A sheet of WS2 (+6% uniaxial strain along a shortest lattice vector) was studied in PBE, where its work function equals 5.79 eV.
A two-dimensional (2D) nanosheet of Ca$_{2}$CuO$_{2}$Br$_{2}$ (ε$_{biax}$ = +2.4% in plane) was studied in PBEsol, where its work function equals 5.64 eV.
Within r²SCAN, a sheet of Mo3WTe8 is found to have a work function of 4.65 eV.
A two-dimensional (2D) nanosheet of SnSSe (cell parameters taken from WSSe) was studied in r²SCAN (remark: doubtful), where its work function equals 5.42 eV.
A two-dimensional (2D) nanosheet of HfSnSe$_{4}$ was studied in LDA, where its work function equals 6.14 eV.
A two-dimensional (2D) nanosheet of ordered ZrPCl$_{0.5}$Br$_{0.5}$ (ε$_{biax}$ = -2% in plane) was studied in optB88-vdW (remark: doubtful), where its work function equals 4.15 eV.
A sheet of Cr2S2Se was studied in PBE, where its work function equals 5.14 eV.
A two-dimensional (2D) nanosheet of TaW$_{2}$S$_{3}$Se$_{3}$ was studied in PBE+SOC (remark: doubtful), where its work function equals 5.38 eV.